amorphous SiO2 with 4.1 F per nm², reaction F* + HfCp(NMe2)3 → NMe2* + Hf(C5H5)F(NMe2)2 (HfCp(NMe2)3 = (cyclopentadienyl)tris(dimethylamido)hafnium), 1.45 nm² cell; r2SCAN+rVV10 (remark: one patch of a glass that a learned potential made; the slab has a lower form); transition-state Bader charge of the reacting Si atom 3.33 e; transition-state Bader charge of the reacting F atom -0.78 e; transition-state Bader charge of the reacting Hf atom 2.42 e; transition-state Bader charge of the reacting N atom -1.51 e